DFT results

Calculations on Mg₂RuSn(0001) surface (space group P6₃/mmc) (8.6 Å thick layer) with MS-B86bl yield a WF of 3.13 eV.

Calculations on magnesium acetylide(110) surface (space group P4₂/mnm) (5.5 Å thick layer) with HSE06 yield a calculated energy gap of 4.48 eV.

Calculations on ScHfCoZn(110) surface (space group P4mm) (6.7 Å thick layer) with HSE06 yield a calculated energy gap of 0.00 eV.

Calculations on a lead substitutional on aluminum in Ni₃ZnAl₂ (space group P4/mmm) (site fraction 1/8) with r2SCAN yield an a of 2.881 Å, a lattice constant c of 8.773 Å, an average distance from the dopant site to its 8 nearest neighbors of 2.619 Å and a volumetric strain based on volume per atom of 3.915 %.